formula & symmetry & system & theory & remark & result \\
\hline
P21/c Hf$_{0.5}$Zr$_{0.5}$O$_{2}$ with 6.25% of the cations replaced by Ga, charge-balanced by O vacancies at 1.56% site concentration & - & +1% biaxial strain relative to the polar phase's (001) plane, lowest-energy orientation for this phase, one Hf$_{15}$Zr$_{15}$Ga$_{2}$O$_{63}$ SQS cell & HSE06 on r2SCAN+rVV10 geometries & not checked against measurements & calculated electronic band gap (counting any defect levels) 5.33 eV \\
adsorbate-free Ir(111) & - & Cl atom (bonded to Hf) of intact adsorbed HfCl4, adsorbed at an areal density of 0.98/nm² & RPBE ΔSCF on r2SCAN+rVV10 geometries & not checked against measurements; a charge-transfer final state, so the main line may lie higher & ΔBE(Cl 2p3/2) vs. Cl bonded to Hf in HfCl$_{4}$(g) (adsorbate-free surface work function Φ added) -2.43 eV \\
In(C5H7O2)3(cr) & - & molecular solid, P21/c, 4 f.u. per primitive cell, assumed isostructural with the chromium analogue & rev-vdW-DF2 & this method missed its lab check on differences between like compounds; melting and decomposition are ignored; this method overstates metal-organics' vapor pressures, on average over tenfold; a very soft mode may overstate the entropy and pressure; this functional's sublimation energies depend on the pseudopotentials & log10 vapour pressure (Pa) at 25 °C -3.2; log10 vapour pressure (Pa) at 50 °C -1.3; log10 vapour pressure (Pa) at 100 °C 1.6; log10 vapour pressure (Pa) at 150 °C 3.9; sublimation point at 1 Torr 383 K \\
CH$_{3}$C(ads) on Al$_{3}$Sc(111), mixed Al–Sc termination & - & simulation cell of 1.16 nm² in the surface plane & optB88-vdW//rev-vdW-DF2 & not checked against measurements; the surface itself rearranges & mean formation energy per adsorbate at 5.2 per nm², against CH$_{4}$(g) and H$_{2}$(g) 1.83 eV; mean formation energy per adsorbate at 6.0 per nm², against CH$_{4}$(g) and H$_{2}$(g) 1.83 eV; mean formation energy per adsorbate at 8.6 per nm², against CH$_{4}$(g) and H$_{2}$(g) 2.05 eV; mean formation energy per adsorbate at 9.5 per nm², against CH$_{4}$(g) and H$_{2}$(g) 2.10 eV \\
Si0.5Ge0.5(100)-(2×1), with one Cl on each dimer atom versus amorphous Al2O3 with 7.2 OH per nm² & - & initial uptake of SiH2Cl2 with no inhibitor, gas-phase precursor at a pressure of 10 Pa & transition-state theory on optB88-vdW//r2SCAN+rVV10 (no better than guessing on published processes) & r2SCAN+rVV10 missed its lab check on sticking probabilities; first steps on ideal surfaces, not a film's selectivity; one patch of a glass that a learned potential made; the limits are for a further step that takes 1 s or no time; the slab has a lower form; this approach missed its lab check on selectivity; uptake on Al2O3 may be too high; uptake on Cl-terminated SiGe may be too low & lower bound on the uptake rate ratio of chlorine-terminated SiGe to Al$_{2}$O$_{3}$ at 400 °C (in orders of magnitude) -25.2; lower bound on the uptake rate ratio of chlorine-terminated SiGe to Al$_{2}$O$_{3}$ at 500 °C (in orders of magnitude) -24.0; lower bound on the uptake rate ratio of chlorine-terminated SiGe to Al$_{2}$O$_{3}$ at 600 °C (in orders of magnitude) -22.9; upper bound on the difference in log10 uptake rate at 400 °C (Cl-terminated SiGe minus Al$_{2}$O$_{3}$) -11.7; upper bound on the difference in log10 uptake rate at 500 °C (Cl-terminated SiGe minus Al$_{2}$O$_{3}$) -10.5; upper bound on the difference in log10 uptake rate at 600 °C (Cl-terminated SiGe minus Al$_{2}$O$_{3}$) -9.4 \\
clean, distorted cubic TaN(100) surface & - & surface Ta atom (bonded to 5 N, and to O of the adsorbate; 0.7 Å below the adsorbate-free surface's top heavy atom; one of 2 alike) beside intact adsorbed hexafluoroacetylacetone (enol), adsorbed at an areal density of 0.65/nm² & RPBE ΔSCF on r2SCAN+rVV10 geometries & its lab check passed, but had no case like this; the thin slab distorts; the surface is metastable, as it has a lower form; the slab is probably too thin, so it may be 0.4 eV off; its calibration, in a metal, may not carry over & BE(Ta 4f7/2) relative to the Fermi edge with single-line experimental calibration 23.93 eV \\
zinc-blende AlAs & - & Mo at an interstitial site ($\mathrm{Mo_{i}}$) & DFT (r2SCAN) & - & net atomic charge of Mo from Bader analysis, defect charge state +2 0.23 e; net atomic charge of Mo from Bader analysis, defect charge state +1 -0.12 e; net atomic charge of Mo from Bader analysis, defect charge state 0 -0.47 e \\
aqueous-phase reaction between H$_{2}$O$_{2}$ and Ga(OH)$_{2}$(PH$_{2}$)(H$_{2}$O) forming H$_{2}$O and Ga(OH)$_{2}$(OPH$_{2}$)(H$_{2}$O) & - & undissociated solutes at 1 mol L⁻¹ in pure water, no explicit solvent molecules & LC-ωPBE-D3(BJ)/SMD//B3LYP-D4 & checked against only a few measurements & ΔG at 25 °C -336.5 kJ mol⁻¹ \\
OH-terminated amorphous TiO$_{2}$ (4.1 OH nm⁻²) & - & reaction Hacac → acac* + H* (by O-H scission; Hacac = acetylacetone (enol)), 10 Pa gas pressure, 1.46 nm² cell & transition-state theory on optB88-vdW//r2SCAN+rVV10 & r2SCAN+rVV10 missed its lab check on sticking probabilities; no saddle was found; one patch of a glass that a learned potential made; the product can fall back, so it assumes a further step that takes 1 s & log₁₀ of the net reaction rate per surface site (s⁻¹) at 150 °C, side reactions ignored -0.1; log₁₀ of the net reaction rate per surface site (s⁻¹) at 250 °C, side reactions ignored -2.9; log₁₀ of the net reaction rate per surface site (s⁻¹) at 350 °C, side reactions ignored -4.7; log₁₀ of the net reaction rate per surface site (s⁻¹) at 450 °C, side reactions ignored -6.1 \\
Si–Si oxidation by HO$_{2}$⁻(aq) in silicon modeled as the Si(SiH$_{3}$)$_{2}$(OH)-SiH$_{3}$ cluster & - & 1 further explicit water, etchant at 1 mol/L, multistep oxidation & ωB97M-V/SMD//B3LYP-D4 & this method missed its lab check; the change with temperature is unreliable; with so few waters the separated reactants lie too high, so the etchant seems too reactive & activation free energy at 80 °C (largest rise from the reactants or any earlier minimum) 24.0 kJ mol⁻¹; base-10 logarithm of the per-bond Eyring rate in s⁻¹ at 80 °C and an etchant concentration of 1 mol L⁻¹ 9.3 \\
Ge & Fd-3m, no. 227 & ordered alloy formed by replacing 1 out of every 16 Ge atoms with B, charge-neutral Ge$_{15}$B cell with F-43m symmetry, under [111] uniaxial tensile stress, remaining stresses zero & DFT (PBEsol) & - & true tensile stress at 15% strain 14.0 GPa; true tensile stress at 15.6% strain 14.0 GPa; true tensile stress at 16.1% strain 14.0 GPa; true tensile stress at 17.5% strain 13.9 GPa; true tensile stress at 20% strain 13.0 GPa \\
elementary step CHNC(CH3)NC* + * → CNC(CH3)NC* + H* on Ru(10-15) & - & - & harmonic transition-state theory on r2SCAN+rVV10//rev-vdW-DF2 & the same calculation in rev-vdW-DF2 missed its lab check on barriers & log10 k$_{fwd}$ (s⁻¹) at 200 °C 9.7; log10 k$_{fwd}$ (s⁻¹) at 300 °C 10.5; log10 k$_{fwd}$ (s⁻¹) at 400 °C 11.1; log10(k$_{rev}$/s⁻¹) at 300 °C, per site at unit coverages 4.3 \\
interfacial Ni in the Cu(111)/Ti-TiN(111) coincidence interface (Ti-terminated TiN) & - & Γ = 1/0.66 atoms/nm², 4:3 interface supercell, twisted by 30°, TiN lattice strained -2.4% and -2.4% & DFT (r2SCAN) & not checked against measurements; an idealized interface, with no sites tried inside the TiN & energy change on moving the solute from a substitutional site in bulk Cu to the most stable segregation site -0.24 eV \\
antiparallel bilayer SnSe$_{2}$ sliding from AbC AcB to AbC BaC stacking & - & +4% in-plane biaxial strain, sites labeled bottom to top, uppercase for anions and lowercase for cations & optB86b-vdW & not checked against measurements; sensitive to the choice of valence shells & shear domain-wall energy per unit length in the FK model 0.820 eV/nm; tensile DW energy (FK model) 1.292 eV/nm; tensile domain-wall width w from the Frenkel-Kontorova (FK) model 3.66 nm \\
fcc Cu(100) dosed at random with O to 3.9 atoms/nm² and then annealed & - & average of 2 samples, 102 Å² surface supercell & LAK + Boltzmann transport & the same calculation in r2SCAN missed its lab check; the samples are probably one ordered structure & 1 − p, with p the Fuchs specularity parameter (0 for specular reflection) 0.691; surface-scattering contribution to the resistivity–thickness product per surface, thick-film limit 7.88 μΩ cm nm \\
C2 adsorbed on Si-terminated CoSi2(111) precovered with 16.1 Si per nm² & - & 1.12 nm² cell & RPBE//rev-vdW-DF2 & the same calculation in rev-vdW-DF2 missed its lab check on clean surfaces & formation energy referenced to gas-phase CH$_{4}$ and H$_{2}$ 5.61 eV; coverage-induced change in adsorption energy from the clean surface (positive if weaker) 1.00 eV \\
4H-SiC & P63mc & V migration by the interstitial mechanism, path: the lowest for long-range travel within one plane, charge +2 & DFT (PBEsol) & the supercell may bias an open shell's anisotropy; not checked against measurements & strain derivative of the migration barrier for biaxial strain in the (001) plane (tensile positive) 54 meV/%; lowest (signed) strain coefficient of the migration energy among orientations, under uniaxial tension along [100] -25 meV/%; max. dE_m/dε over orientations (uniaxial stress ∥ [100], tensile ε > 0) 66 meV/% \\
β-Si$_{3}$N$_{4}$(0001) with 6.0 surface NH$_{2}$ and 6.0 surface NH species per square nanometre & - & reaction N-H* + N-SiH2Cl* → (N)2SiH2* + HCl (later ligand exchange; following N-H* + SiH2Cl2 → N-SiH2Cl* + HCl; the grafted Si is bonded to one NH of the surface), 1.50 nm² slab cell & ωB97M-V//r2SCAN+rVV10 with a CCSD(T) cluster correction & r2SCAN+rVV10 missed its lab check on barriers; may be largely strain; other bonds change too & maximum uphill energy along the full pathway through desorption, from any state to any later one 1.85 eV \\
α-GaN & - & substitutional Si on the Ga site ($\mathrm{Si_{Ga}}$), N$_{defect}$ = 1e20 cm^-3, charge state +1, free-carrier scattering omitted & HSE06 (partly with r2SCAN force constants) + T-matrix and Boltzmann transport & the same calculation in r2SCAN missed its lab check on dopants that give free carriers; the defect's scattering is probably a little low & lattice thermal conductivity perpendicular to the c axis at 300 K 169 W/mK; lattice thermal conductivity along the c axis at 300 K 159 W/mK \\
amorphous indium gallium zinc oxide with an atomic ratio of In:Ga:Zn = 1:1:4 & - & O atom (bonded to 4 Zn; 2.98 Å from the defect) at interstitial H (charge +1; as a hydroxyl; nearest metals Zn at 2.4 Å, Zn at 2.4 Å, Zn at 2.5 Å, Zn at 2.7 Å and Zn at 2.8 Å) & DFT (r2SCAN) & not checked against measurements; a learned potential made the glass; without the cell's charged background, about 0.2 eV higher per unit of positive charge; with the core hole its sign may differ & O 1s XPS binding energy shift (initial-state approximation) referenced to the mean of all O sites in the defect-free film -0.29 eV; O 1s binding energy shift without final-state effects, relative to the same atom in the absence of the defect -0.14 eV \\
adsorbate-free Rh(111) & - & reaction AlMe3 → AlMe2* + Me* (dissociative adsorption), 0.99 nm² slab cell & RPBE//r2SCAN+rVV10 & not checked against measurements; its electronic state is in doubt; r2SCAN+rVV10's magnetism here may be an artefact & adsorption energy before reaction (negative if bound) -0.82 eV; energy of reaction, from isolated reactants to product -0.77 eV \\
perovskite-type SrTiO$_{3}$ in which yttrium replaces 3 of the strontium atoms and aluminum replaces 3 of the titanium atoms in 8 formula units & - & single quasirandom supercell with P1 symmetry at zero stress, pseudocubic axes a, b, c from shortest to longest & DFT (LDA) & the same calculation in PBEsol on the r2SCAN+rVV10 structure missed its lab check & aa component of the electronic dielectric tensor 5.40; ε^∞_bb 5.42; ε$_{∞}$ along c 5.33 \\
quartz (SiO$_{2}$) & P3$_{2}$21, no. 154 & substitutional Hf on the Si site neighboring an O-site vacancy ($\mathrm{Hf_{Si}}$–$\mathrm{V_{O}}$), spin state with total moment 1 μB for defect charge +1 and 0 μB for defect charge 0 & hybrid DFT (HSE06) & one charge is never the lowest (negative U); such energies were too low in their lab check & vertical emission energy for radiative electron capture at charge state +1 3.68 eV; vertical optical transition energy for electron ionization at q = 0 6.71 eV; vertical transition energy for radiative hole capture, initial charge state 0 1.11 eV; E$_{opt}$ (vertical), hole photoionization to the valence band from charge +1 4.14 eV \\
3-atom W cluster on a single sheet of h-BN & - & prior to any reaction with the substrate & r2SCAN+rVV10 & this method missed its lab check & energy of the heaped or upright form less the flat-lying form 0.66 eV \\